Computed values

Compound; Symmetry; Case; Method; Remark; Interstitial C–vacancy binding energy without zero-point correction (positive = attractive) [eV]; Interstitial C–vacancy binding energy including zero-point energy (positive = attractive) [eV]
AlTi2N; P6_3/mmc; C bound to the N vacancy, C next to 6 Ti; DFT-r2SCAN; "not checked against measurements; the lowest interstitial has a host atom off its site, which may take a high barrier to reach; in the undisturbed crystal it would dissolve less, bind to vacancies more strongly and perhaps move faster"; 3.62; 3.62